Simulation summary

Calculations on the band of the bend of OH bonded to three La (the 2nd highest in wavenumber of 3 such; one mode per cell) at the reacting site before the step O-HfCl3* + H2O → O-HfCl2(OH)* + HCl (earlier: HfCl4 binds at O-H and loses Cl as HCl) on hydroxylated hexagonal La2O3(0001) surface with 10.0 OH/nm² (cell area 1.2 nm²) with PBEsol (remark: such values missed their lab check in r2SCAN+rVV10; one of several forms of this termination; less sure, as it couples to atoms that were held) yield a harmonic wavenumber of 628 cm-1.
With r2SCAN+rVV10, we obtain for the band of the O-H stretch of weakly hydrogen-bonded OH bonded to Hf (one mode per cell) at the reacting site after the step O-H* + RuCp2 → O-Ru(C5H5)* + CpH on hydroxylated m-HfO2(-111) (2.3 terminal OH and 2.3 μ-OH per nm²) (cell area 1.3 nm²) (remark: such values missed their lab check in r2SCAN+rVV10; the product may have lower forms) a harmonic wavenumber of 3774 cm-1 and a harmonic wavenumber with D in place of H of 2746 cm-1.
With rev-vdW-DF2, we obtain for the band of the symmetric Mo-C stretch of C bonded to Mo and O (one mode per cell) at the reacting site after the step Mo(CO)6 → Mo(CO)5* + CO* on bare Al(111) (1.1 nm² cell) (remark: such values missed their lab check in r2SCAN+rVV10; the product may have lower forms) a harmonic wavenumber of 450 cm-1.
Calculations on a gain peak (mostly the O-H stretch of OH bonded to Si) in the infrared difference spectrum (after less before, reacting groups only, field normal to the surface, 20 cm-1 line width) of the step O-H* + O-HfI3* → (O)2HfI2* + HI (earlier: HfI4 binds at O-H and loses I as HI) on amorphous SiO2 slab bearing 4.1 OH per square nanometer of surface (cell area 1.5 nm²) with r2SCAN+rVV10 (remark: such values missed their lab check in r2SCAN+rVV10; one small patch, and a learned potential made the glass; the product may have lower forms) yield a harmonic wavenumber of 3797 cm-1.
Calculations on N on O's site next to a vacancy of Y in cubic Y2O3 in Ia-3 (charge +4, C1 symmetry, local vibrational mode: the 2nd highest of 6) with PBEsol at r2SCAN's lattice (remark: its lab check passed, but had no case like this) yield a harmonic wavenumber of 1339 cm-1.
With rev-vdW-DF2, we obtain for the band of the Si-Cl stretch of Cl bonded to Si (one mode per cell) at the reacting site before the step Cl* + H* → HCl(g) (with one atom from each of two neighbouring top atoms that aren't dimerised (SiH-Cl and SiH-H); each site atom also has an outer H) on otherwise H-passivated Si(001)-(2×1) surface (cell area 2.4 nm²) a harmonic wavenumber of 510 cm-1.
With r2SCAN+rVV10, we obtain for the band of the symmetric C-H stretch of CH2 bonded to C and Ru (2 modes per cell) at the reacting site after the step Ru(dmbd)(CO)3 → Ru(dmbd)(CO)2* + CO* (dmbd = 2,3-dimethylbutadiene) on clean W(110) surface (cell area 1.1 nm²) (remark: such values missed their lab check in r2SCAN+rVV10; the product may have lower forms) a harmonic wavenumber (intensity-weighted mean) of 3118 cm-1, an anharmonic wavenumber (Morse estimate) of 2992 cm-1 and a harmonic wavenumber with D in place of H of 2266 cm-1.
With PBEsol, we obtain for the band of the twist of NH2 bonded to Ru and Si (mixed with the wag of NH2 bonded to Ru and Si; one mode per cell) at the reacting site after the step Ru(chd)(CO)3 → Ru(chd)(CO)2* + CO (chd = 1,3-cyclohexadiene) on β-Si3N4(0001) with surface densities of 6.0 nm⁻² for NH2 and 6.0 nm⁻² for NH (cell area 1.5 nm²) (remark: such values missed their lab check in r2SCAN+rVV10; the product may have lower forms) a harmonic wavenumber of 1010 cm-1.
With rev-vdW-DF2, we obtain for the band of the bend of CH bonded to two C and Ir (mixed with the C-C stretch of CH bonded to two C and Ir; the 3rd highest in wavenumber of 6 such; 2 modes per cell) at the reacting site after the step RuCp2 → Ru(C5H5)* + C5H5* on Ir(111) with fcc-site O at one-quarter-monolayer coverage in a (2×2) arrangement (cell area 1.0 nm²) (remark: such values missed their lab check in r2SCAN+rVV10; the product may have lower forms) a harmonic wavenumber (intensity-weighted mean) of 1230 cm-1.
Calculations on the band of the Ga-O stretch of OH bonded to Ga (one mode per cell) at the reacting site after the step O-SiH3* + H2O → O-SiH2(OH)* + H2 (earlier: SiH3(NiPr2) binds at O-H and loses NiPr2 as HNiPr2) on amorphous InGaZnO4 slab bearing 6.9 OH per square nanometer of surface (cell area 1.2 nm²) with PBEsol (remark: such values missed their lab check in r2SCAN+rVV10; one small patch, and a learned potential made the glass; the product may have lower forms) yield a harmonic wavenumber of 583 cm-1.
With r2SCAN, we obtain for the nitrogen-tungsten pair (N_O–W_In) in bixbyite In2O3 (charge +2, C1 symmetry, local vibrational mode: the 3rd highest of 6, mostly of atoms other than the defect's N) (remark: its lab check passed, but had no case like this; may lie within the host's longitudinal optical band) a harmonic wavenumber of 649 cm-1.
Calculations on the hydrogen-hydrogen pair (H_i–H_i) in B3 AlAs (charge 0, nearly D2d symmetry, local vibrational mode: the highest of 3, mainly a stretch of H-H) with HSE06 at r2SCAN's lattice yield a harmonic wavenumber (64-site cell, one k-point) of 3983 cm-1.
With rev-vdW-DF2, we obtain for the band of the symmetric C-H stretch of CH3 bonded to three Rh (one mode per cell) at the reacting site after the step InMe3 → InMe2* + Me* on clean Rh(111) surface (cell area 1.0 nm²) (remark: such values missed their lab check in r2SCAN+rVV10; the product may have lower forms) a harmonic wavenumber of 2693 cm-1.
With r2SCAN+rVV10, we obtain for the band of the bend of CH bonded to two C and Co (mixed with the C-C stretch of CH bonded to two C and Co; the 3rd highest in wavenumber of 6 such; 2 modes per cell) at the reacting site after the step CoCp(CO)2 → Co(C5H5)(CO)* + CO* on bare Ru(0001) (1.0 nm² cell) (remark: such values missed their lab check in r2SCAN+rVV10; the product may have lower forms) a harmonic wavenumber (intensity-weighted mean) of 1067 cm-1.
Calculations on the silicon-vacancy pair (Si_Zr–V_O) in monoclinic ZrO2 (charge +2, at a 4-fold site of O and a 3-fold site of O, C1 symmetry, local vibrational mode: the highest of 2, mainly a stretch of O-Si) with PBEsol at r2SCAN's lattice (remark: its lab check passed, but had no case like this; may lie within the host's longitudinal optical band) yield a harmonic wavenumber of 816 cm-1.
Calculations on the molybdenum-hydrogen pair (Mo_W–H_i) in 2H-WSe2 in P6_3/mmc (2H polytype, at the measured lattice, charge +1, Cs symmetry, local vibrational mode: the 3rd highest of 3 found about its light atoms) with PBEsol yield a harmonic wavenumber of 702 cm-1.
Calculations on a gain peak (mostly the S-H stretch of weakly hydrogen-bonded SH bonded to three Zn) in the infrared difference spectrum (after less before, reacting groups only, field normal to the surface, 20 cm-1 line width) of the step S-H* + HfCl4 → S-HfCl3* + HCl on zinc-blende ZnS(110), with one H2S for each top Zn, a third of them split into SH and H (1.2 nm² cell) with r2SCAN+rVV10 (remark: the product may have lower forms) yield a harmonic wavenumber of 2359 cm-1.
With PBEsol, we obtain for the band of the O-H stretch of weakly hydrogen-bonded OH bonded to Al (4 modes per cell) at the reacting site before the step O-H* + MoO2Cl2 → O-MoO2Cl* + HCl on AlN(10-10), with one OH on each top Al and one H on each top N (0.9 nm² cell) a harmonic wavenumber (intensity-weighted mean) of 3617 cm-1.
With PBEsol, we obtain for the band of the bend of OH bonded to Mo and Si (the lower in wavenumber of 2 such; one mode per cell) at the reacting site after the step O-H* + MoO2Cl2 → O-MoO2Cl* + HCl on 4H-SiC(0001) with one Si–OH bond at every outermost Si atom (cell area 1.0 nm²) (remark: an idealized termination; the product may have lower forms) a harmonic wavenumber of 1003 cm-1.
Calculations on the band of the C-H stretch of CH bonded to two C and Ru (5 modes per cell) at the reacting site after the step O-H* + RuCp2 → O-Ru(C5H5)* + CpH on hydroxylated α-Al2O3(0001) surface with 15.3 bridging OH groups per nm² (cell area 1.4 nm²) with rev-vdW-DF2 (remark: such values missed their lab check in r2SCAN+rVV10; the product may have lower forms) yield a harmonic wavenumber (intensity-weighted mean) of 3102 cm-1.
With HSE06, we obtain for the indium-lithium pair (In_Ge–Li_i) in Ge-I (at the measured lattice, charge 0, C3v symmetry, local vibrational mode: the 2nd highest of 2, 2-fold degenerate) a harmonic wavenumber (64-site cell, one k-point) of 350 cm-1.
With HSE06 at r2SCAN's lattice, we obtain for the magnesium-nitrogen pair (Mg_Hf–N_O) in HfZrO4 in Pc (polar orthorhombic phase, Hf and Zr in alternate (001) planes, charge +3, at a 3-fold site of O, C1 symmetry, local vibrational mode: the 2nd highest of 3, an asymmetric O-N-O stretch) (remark: its lab check passed, but had no case like this) a harmonic wavenumber of 1386 cm-1.
With rev-vdW-DF2, we obtain for the band of the skeletal bend at N bonded to two C and two Mo (mixed with the antisymmetric Mo-N stretch of N bonded to two C and two Mo; the lower in wavenumber of 2 such; one mode per cell) at the reacting site after the step SiMe3(NMe2) → SiMe3* + NMe2* on clean Mo(110) surface (cell area 1.1 nm²) (remark: such values missed their lab check in r2SCAN+rVV10; the product may have lower forms) a harmonic wavenumber of 377 cm-1.
Calculations on the aluminum-silicon pair (Al_Si–Si_Hf) in hafnon (HfSiO4) (charge -2, C1 symmetry, local vibrational mode: the 2nd highest of 2, mainly a stretch of O-Al, in a phonon gap) with PBEsol at r2SCAN's lattice (remark: its lab check passed, but had no case like this) yield a harmonic wavenumber of 802 cm-1.
Calculations on the zinc-fluorine pair (Zn_Ga–F_i) in wurtzite GaN in P6_3mc (charge 0, C1 symmetry, local vibrational mode: the highest of 2, mainly a stretch of N-F) with r2SCAN (remark: the structure may be metastable in r2SCAN; may lie within the host's longitudinal optical band) yield a harmonic wavenumber of 766 cm-1, a harmonic wavenumber (72-site cell, one k-point) of 771 cm-1 and a harmonic wavenumber (¹⁵N in place of ¹⁴N at an N 1.52 Å from the defect's F) of 759 cm-1.
With HSE06 at r2SCAN's lattice, we obtain for Si on In's site next to a vacancy of In in CuAu-I ordered InGaAs2 in P-4m2 (In and Ga in alternate (001) planes (the real alloy is mostly random), charge -1, Cs symmetry, local vibrational mode: the 2nd highest of 3) a harmonic wavenumber (64-site cell, one k-point) of 348 cm-1.
With r2SCAN, we obtain for the silver-aluminum pair (Ag_Zn–Al_Zn) in zincite (ZnO) (charge +1, C1 symmetry, local vibrational mode: the 8th highest of 8, in a phonon gap) (remark: its lab check passed, but had no case like this) a harmonic wavenumber of 287 cm-1 and a harmonic wavenumber (¹⁸O in place of ¹⁶O at an O 1.75 Å from the defect's Al) of 281 cm-1.